DFT results

Task: estimate the r²SCAN result for Ga2Al4P3Sb3 (space group P-4m2) (P-4m2 order with 22% unlike pairs).
Answer: calculated lowest direct bandgap 0.779 eV

Task: estimate the r²SCAN0 result for LaFeO3 (space group P4mm).
Answer: calculated Eg 5.01 eV

Task: estimate the SevenNet-0 (machine-learned potential) result for In₂Al₂NP₃ (space group P3m1) (remark: doubtful: the cell is unstable against strain in DFT).
Answer: second-order elastic constant C11 -116.3 GPa, second-order elastic constant C12 273.6 GPa, second-order elastic constant C13 52.87 GPa, second-order elastic constant C33 134.6 GPa and second-order elastic constant C44 13.10 GPa

Task: estimate the GGA-PBEsol result for Ga2Al4AsBi5 (space group P3m1) (+2% biaxial strain in the (11-20) plane).
Answer: unit-cell edge length a 4.463 Å, unit-cell parameter c 21.98 Å, D_calc 6.096 g/cc, average nearest-neighbor distance 2.685 Å, shortest As–neighbor distance in the first coordination shell 2.498 Å and longest As–neighbour distance in the first coordination sphere 2.675 Å

Q: What does r²SCAN+rVV10 give for intermetallic MgAu₂Ga (space group P6₃/mmc) (+1% equibiaxial strain in (11-20))?
A: The density of states N(E) averaged over approximately EF ± 0.2 eV is 0.206 states/eV per atom.

Q: What does GGA-PBEsol give for Fe₂InSi (iron indium silicide) (space group P4/mmm) (remark: without LO-TO splitting)?
A: The top zone-centre optical mode is 340 1/cm.

Task: estimate the SCAN result for intermetallic Ta₄Mo (space group I4/m).
Answer: density of states N(E) averaged over approximately EF ± 0.2 eV 1.049 states/eV per atom

Q: What does MACE-MPA-0 (machine-learned potential) give for Ti₃RuPt₂Si₃ (titanium ruthenium platinum silicide) (space group P3m1)?
A: The shear modulus (VRH average) is 29.61 GPa, the polycrystalline Young's modulus (Hill) is 82.78 GPa, the second-order elastic constant C11 is 200.1 GPa, the second-order elastic constant C12 is 113.1 GPa, the second-order elastic constant C13 is 109.2 GPa and the second-order elastic constant C33 is 162.3 GPa.

Task: estimate the EAM (force field) result for intermetallic Ag₅Pt₄Ni (space group Pmmm).
Answer: shear modulus (VRH average) 53.39 GPa, polycrystalline Young's modulus (Hill) 146.0 GPa, Voigt-Reuss-Hill Poisson ratio ν_VRH 0.367, longitudinal sound velocity vl (polycrystalline) 4.097 km/s, shear sound speed (polycrystalline) 1.877 km/s and Debye temperature ΘD from the average sound velocity 254.8 K

Task: estimate the HSE03 result for intermetallic Fe₂AgGa₃ (space group P4/mmm) (at the lattice parameters of Fe₂AgAl₃).
Answer: density of states N(E) averaged over approximately EF ± 0.2 eV 0.251 states/eV per atom, spin polarization ratio near the Fermi energy -11.31 % and largest local spin magnetic moment μ_spin 2.485 μ_B

Task: estimate the r²SCAN result for Pb4S2SeTe (space group R-3m) (R-3m order with 20% unlike pairs).
Answer: heat of formation -0.62 eV/atom

Q: What does r²SCAN give for Au₂SiSe₃ (space group Cmc2₁) (at the lattice parameters of Ag₂SiSe₃)?
A: The me* is 0.42 m₀.